First-principles data

r2SCAN+rVV10 run on C18H12Br2S4 (space group P21/c) finished: n(C 2p) per atom summed over filled states = 3.1, n(H 1s) per atom summed over filled states = 0.6, occupied H 1s band center relative to the valence band maximum = -6.43 eV, n(S 3p) per atom summed over filled states = 3.9, occupied S 3p band center relative to the valence band maximum = -4.50 eV, n(Br 4p) per atom summed over filled states = 5.0